At the r2SCAN level, TbNi6Ge4 [R-3m] shows a formation energy per atom of -0.3 eV atom⁻¹. At the r2SCAN+rVV10 level, Ca2AsI [R-3m] shows a formation energy per atom of -1.7 eV atom⁻¹. According to r2SCAN, Zn2TeSe [I-42d] has a formation energy per atom of -0.7 eV atom⁻¹. At the r2SCAN level, NaInW2O8 [P2/c] shows a formation energy per atom of -2.3 eV atom⁻¹. According to r2SCAN, Ce3Pd5Si [Imma] has a formation energy per atom of -0.9 eV atom⁻¹. At the r2SCAN level, Sc2BiTe [R-3m] shows a formation energy per atom of -1.1 eV atom⁻¹. According to r2SCAN, HgTi3N2 [P6_3/mmc] has a formation energy per atom of -1.4 eV atom⁻¹. According to r2SCAN, MgHg2O3 [Cmc2_1] has a formation energy per atom of -1.1 eV atom⁻¹.